Simulation summary

| Compound | Symmetry | Case | Theory | V/N [Å^3/atom] |
|---|---|---|---|---|
| In2Ga2PSb3 | Cm | - | r2SCAN+D3(BJ) | 29.0 |
| Be<sub>2</sub>SnSiAs<sub>4</sub> | I-4 | +1.6% biaxial strain in the (110) plane | r2SCAN | 21.1 |